Rb2Se [P63/mmc], at 0.5 GPa; HSE06@PBE; theoretical energy gap: 2.46 eV
LaMn3Si2 [P6/mmm], antiferromagnetic order between adjacent (0001) planes; PBEsol; ρ: 6.611 g/cm^3; average distance from each atom to its closest neighbor: 2.512 Å
GaIn2Sb2As [P3m1]; optB86b-vdW; DOS near E_F (about ±0.2 eV): 0.102 states/eV per atom
MoW2S9 [Cmmm], at 3 GPa; MACE-MPA-0 (machine-learned potential); cell volume per atom: 25.3 Å^3/atom
Ti8Al4CN3 [P2/m], under biaxial strain of +3% in the (001) plane; r2SCAN; theoretical energy gap: 0.00 eV
Pb2Ge5Si5 [P3m1], +1.6% biaxial (0001) strain at constant perpendicular cell length; r2SCAN; average distance from each atom to its closest neighbor: 2.446 Å; d_min(Si–first shell): 2.403 Å; largest Si–ligand distance in the first coordination shell: 2.607 Å
laffittite (AgHgAsS3), under biaxial strain of +1.6% in the (010) plane; PBE; elastic strain energy: 1.807 meV/atom; avg. in-plane stress (+ = tension): 0.809 GPa
CrTaN2 [R-3m]; r2SCAN; DOS near E_F (about ±0.2 eV): 0.487 states/eV per atom; mean Fermi speed: 4.961 10⁵ m/s; spin polarization near the Fermi level: 17.64 %; largest on-site spin moment: 2.045 μB
PdCo2Pt3Ni2 [P4mm]; MACE-MPA-0 (machine-learned potential) (remark: without LO-TO splitting); ω_max(Γ): 220 1/cm
BiSbTe3 [Cm]; LDA (remark: doubtful); DOS near E_F (about ±0.2 eV): 0.053 states/eV per atom
PtNiGeSi [Pmn21], +2.25% biaxial strain in the (100) plane; r2SCAN; DOS at E_F: 0.282 states/eV per atom
Cd4Se3S [P-43m], under biaxial strain of +0.5% in the (001) plane; HSE06@PBE; theoretical minimum direct band gap: 1.360 eV